Simulation summary

The (11-1) surface of MoReSi2 (space group P21) was studied in r²SCAN, where its surface energy equals 2.41 J/m2. Within r2SCAN+rVV10, the (210) surface of (C2H6)(CH4)(HCl)2(PClF2) (space group P1) (remark: perhaps lowered by a distortion) is found to have a surface energy of 0.08 J/m2. Within r²SCAN, the ScHf₄N₄ (001) surface (space group I4/m) is found to have a surface energy of 1.65 J/m2. Measurements on TaC (phase not stated) find a mean surface energy of 1.29 J/m² (1373 K). the TaC (101̄2) surface (space group P6₃/mmc) was studied in r²SCAN, where its surface energy equals 2.89 J/m2. Within r²SCAN, the chalcopyrite CuAlS₂ (102) surface is found to have a surface energy of 0.71 J/m2. Within r²SCAN, the Pb₃Sb₄O₉ (101̄1) surface (space group R3) (remark: may be polar) is found to have a surface energy of 0.31 J/m2. the BaPbS₃ (015) surface (space group Pnma) was studied in r²SCAN (remark: perhaps lowered by a distortion), where its surface energy equals 0.16 J/m2. The (21-31) surface of Bi2Nb3Te5 (space group R3m) was studied in r2SCAN+rVV10 (remark: may be polar), where its surface energy equals 1.02 J/m2. Within r2SCAN+rVV10, the KPrSnSe₃ (011̄1) surface (space group P3m1) is found to have a surface energy of 0.49 J/m2. The (11-20) surface of MgHfTeO6 (space group P312) was studied in r²SCAN, where its surface energy equals 1.45 J/m2. Within r2SCAN+rVV10, the CaIn₃N₄ (111) surface (space group P4̄3m) is found to have a surface energy of 1.17 J/m2. Within r2SCAN+rVV10, the (001) surface of chalcopyrite MgSnAs2 (space group I-42d) is found to have a surface energy of 0.86 J/m2. Within r²SCAN, the (100) surface of MnTe (space group Pm-3m) (remark: perhaps lowered by a distortion) is found to have a surface energy of 0.00 J/m2. the MgPo (101̄0) surface (space group P6₃mc) was studied in r2SCAN+rVV10, where its surface energy equals 0.35 J/m2. Within r²SCAN, the (201) surface of NaBaBr3 (space group Pnma) is found to have a surface energy of 0.23 J/m2. the SiS₂ (101) surface (space group I4̄2d) was studied in r²SCAN, where its surface energy equals 0.26 J/m2. The (110) surface of α-PbO2-type GeO2 (space group Pbcn) was studied in r²SCAN, where its surface energy equals 1.44 J/m2. the HfZrO (302) surface (space group P2₁/c) was studied in r²SCAN, where its surface energy equals 2.04 J/m2. The (100) surface of BaSrLa2O4 (space group P4/mmm) was studied in r²SCAN, where its surface energy equals 0.55 J/m2. the CoCu₃Be₄ (110) surface (space group Im3̄m) was studied in r²SCAN, where its surface energy equals 2.18 J/m2. the ScZr₄Os₅ (112̄3) surface (space group R3̄m) was studied in r²SCAN, where its surface energy equals 2.84 J/m2. The (10-17) surface of CsK8Br (space group P3m1) was studied in r2SCAN+rVV10, where its surface energy equals 0.16 J/m2. Within r2SCAN+rVV10, the CsKZn₂As₂ (0001) surface (space group P3̄m1) is found to have a surface energy of 0.48 J/m2. Within r2SCAN+rVV10, the W₅Mo (001) surface (space group Cmmm) is found to have a surface energy of 3.67 J/m2.